Simulation summary

At the rev-vdW-DF2 level, Ir(cyclo[CH₂CHCHCHCHCH]) on the Ir(100) surface shows a net atoms-in-molecules (AIM) charge of the adsorbate of 0.33 e, a work function shift on adsorption at 1 adsorbate per 1.19 nm² of -1.20 eV and an ω_max of the adsorbate (harmonic) of 3109 1/cm.